Simulation summary

With rev-vdW-DF2, we obtain for atomic Cl adsorbed on Al-terminated θ-CuAl2(001) precovered with 6.8 CH3 per nm² (1.46 nm² cell) (remark: the surface itself rearranges) a net QTAIM charge on the adsorbate of -0.80 e, a change in surface work function after adsorption of 0.20 eV and a top harmonic vibrational frequency of the adsorbed species of 271 cm^-1.

Calculations on nonpolar layered hexagonal Al$_{0.67}$Sc$_{0.33}$N with its layers held flat and titanium substituting for 4.17% of the cations and carbon for 4.17% of the anions (stress-free, one quasi-random Al30Sc16Ti2C2N46 cell) with HSE06 on r2SCAN+rVV10 geometries (remark: not checked against measurements) yield a VBO vs. wurtzite phase, anion-site alignment of 0.96 eV and a lowest unoccupied level relative to that of the wurtzite phase, aligned at the anions of -0.67 eV.

With scalar-relativistic MP2, we obtain for a pair of neutral Be and Kr atoms in vacuum (lowest electronic state found, relative to the separate atoms) (remark: not checked against measurements) an interaction energy at a separation of 2.4 Å of 0.726 eV, an interaction energy at a separation of 2.6 Å of 0.462 eV, an interaction energy at a separation of 2.8 Å of 0.281 eV, an interaction energy at a separation of 3 Å of 0.161 eV, an interaction energy at a separation of 3.25 Å of 0.071 eV and an interaction energy at a separation of 3.5 Å of 0.025 eV.

With r2SCAN+rVV10, we obtain for HfO$_2$:(Al,Nb) in the polar Pca2₁ phase, on 6.25% and 6.25% of cation sites respectively (stress-free, one quasi-random Hf28Al2Nb2O64 cell) an average AIM (Bader) charge of Al of 2.60 e, an average AIM (Bader) charge of Hf of 2.73 e, an average AIM (Bader) charge of Nb of 2.88 e and an average AIM (Bader) charge of O of -1.36 e.

Calculations on a C atom (in C10H18HfNO; bonded to 3 H and C; one of 2 alike) of the adsorbed product of the step O-Hf(C5H5)(NMe2)2* + iPrOH → O-Hf(C5H5)(NMe2)(OiPr)* + HNMe2 (earlier: HfCp(NMe2)3 binds at O-H and loses NMe2 as HNMe2) on α-cristobalite SiO2(101) with 4.9 single silanols per nm² (coverage 0.61 per nm²) with r2SCAN ΔSCF on r2SCAN+rVV10 geometries (remark: its lab check passed, but had no case like this; the product may have lower forms) yield a BE(C 1s) relative to E$_{vac}$ of the surface prior to adsorption (single-line experimental calibration) of 290.04 eV.

With PBEsol at r2SCAN's lattice, we obtain for C on Si's site next to interstitial H in 4H-SiC (space group P63mc) (4H polytype, charge -1, Cs symmetry, local vibrational mode: the 2nd highest of 3, a bend or wag of H across its bond to C) a harmonic wavenumber ν̃ of 1299 cm^-1.

Calculations on an O atom (bonded to 1 Ti at 1.83 Å and 1 Ta at 1.86 Å with an angle of 121°; 1.8 Å into the amorphous Ta2O5 from the electrode's outer plane) in a stack of amorphous Ta$_2$O$_5$ layer between (001)-oriented TiN electrodes with an additional 5.2 oxygen atoms per square nanometre with r2SCAN ΔSCF (remark: atoms' shifts narrowly missed their lab check; one small model of the interface; the shift's zero is unsure by a few tenths of an eV) yield an E$_B$ − ⟨E$_B$⟩ for O 1s (average taken in amorphous Ta$_2$O$_5$, 3–5.5 Å from the metal) of -0.65 eV.

Calculations on the gas-phase dissociation SbHMe → SbH + CH3 with CCSD(T)//ωB97X-D3(BJ) (remark: not checked against measurements) yield a D_0 of 2.14 eV.

Calculations on ion-pair production in the gas phase (e + BiBr$_3$ → BiBr$_2$⁺ + Br⁻ + e) with r2SCAN-D4//ωB97X-D3(BJ) (remark: not checked against measurements) yield a thermochemical reaction threshold ΔE(0 K) of 7.37 eV.

Calculations on the band of the symmetric Mo-Cl stretch of Cl bonded to Mo (one mode per cell) at the reacting site before the step N-MoCl4* + NH3 → N-MoCl3(NH2)* + HCl (earlier: MoCl5 binds at N-H and loses Cl as HCl; one surface proton had also moved) on β-Si$_3$N$_4$(0001) covered with NH$_2$ (6.0 nm⁻²) and NH (6.0 nm⁻²) (1.5 nm² cell) with PBEsol yield a mean internuclear distance r of the bonds taking part in the stretch of 2.334 Å.

Calculations on the band of the O-H stretch of OH bonded to two Al (the lower in wavenumber of 2 such; 4 modes per cell) at the reacting site before the step O-H* + MoOCl4 → O-MoOCl3* + HCl on hydroxyl-terminated α-Al$_2$O$_3$(0001) (15.3 μ-OH/nm²) (1.4 nm² cell) with PBEsol (remark: such values missed their lab check in r2SCAN+rVV10) yield a harmonic vibrational frequency (intensity-weighted average) of 3674 cm^-1.

With r²SCAN, we obtain for an O atom (bonded to 1 In and 2 Ga; 2.76 Å from the defect) at interstitial H (charge -1; as H on metal; nearest metals Zn at 1.7 Å, Ga at 1.9 Å, In at 3.0 Å, In at 3.3 Å and Zn at 3.4 Å) in a-InGaZnO$_4$ (remark: such values missed their lab check; a learned potential made the glass; usually not the lowest form at this charge) a ¹⁷O quadrupole coupling C_Q (eQV_zz/h) of 5.87 MHz and a quadrupole asymmetry parameter η of 0.30.

With r2SCAN on r2SCAN+rVV10 geometries, we obtain for reacted RuCp2 (rearranged) on NiSi(010) (clean surface, Pnma indexing, b = shortest axis) (coverage 0.89 per nm²) (remark: the thin slab distorts; the surface is metastable, as it has a lower form; other products may be lower) an electron work function (EWF) with adsorbate of 3.00 eV.

With scalar-relativistic r2SCAN, we obtain for a pair of neutral Rh and Bi atoms in vacuum (lowest electronic state found, classical scattering by the repulsive part of the potential, Bi striking Rh at rest, by laboratory energy) (remark: not checked against measurements) a S$_n$(E = 303 eV) of 772 eV Å², a S$_n$(E = 909 eV) of 1530 eV Å², a S$_n$(E = 3031 eV) of 2920 eV Å² and a S$_n$(E = 9092 eV) of 4910 eV Å².

With r2SCAN+rVV10, we obtain for initially clean RuAl(110) after adsorption of 8.0 Cl atoms per nm² (1.00 nm² cell) (remark: r2SCAN+rVV10's magnetism here may be an artefact) a ⟨q$_{Bader}$⟩ before modification, surface Al sites taking up 1 added Cl of 1.72 e, a mean Bader charge of surface Al bonded to 1 added Cl, after modification of 2.10 e, a ⟨d(Al–Ru)⟩ of the intact back bonds before modification for surface Al bonded to 1 of the added Cl atoms of 2.574 Å and a d$_{bb}$(Al–Ru), mean over intact back bonds, after modification, surface Al bonded to 1 added Cl of 2.551 Å.

With RPBE//r2SCAN+rVV10, we obtain for the etch step CH3F(g) → CH3 (on 3 Ti) + F (on 3 Ti) (CH3F breaking its C-F bond) on bare Ti(0001) (1.19 nm² cell) (remark: not checked against measurements; its electronic state is in doubt; r2SCAN+rVV10's magnetism here may be an artefact) an E(TS) − E(adsorbed state) of 0.44 eV, a ΔE$_{TS}$ (relative to the separated reactants) of 0.43 eV and a reverse activation energy of 3.85 eV.